Calculated properties

Crystal & Space group & System & Functional & Remark & net spin magnetisation per cell [Bohr magnetons] & max. atomic spin moment ms [Bohr magnetons] \\
\hline
ordered ZnS₀.₅Se₀.₅ & No. 6 & antimony on the sulfur site (site 1 of 3), 1 in 6 & r2SCAN & doubtful & 0.333 & 0.090 \\
AgCu2BiF8 & I-4 & neutral F vacancy (site 1 of 2), 24-atom cell & r2SCAN & - & 3 & 0.666 \\
chalcopyrite CdGeAs2 & I-42d & Zr substituting for Cd, 1 in 8 & PBEsol & doubtful: the moment doesn't fit the electron count, so bands are partly filled on this k-mesh & 1.776 & 0.620 \\
AlGa₄AsSb₄ & No. 44 & neutral aluminum-on-antimony antisite (site 1 of 4), 30-atom cell & PBEsol & doubtful & 0.217 & 0.030 \\